First-principles data

orthorhombic sodium gadolinium titanium oxide NaGdTiO₄ [#57] / HSE06 / calculated smallest direct gap: 4.23 eV / calculated electronic band gap Eg with SOC included: 4.21 eV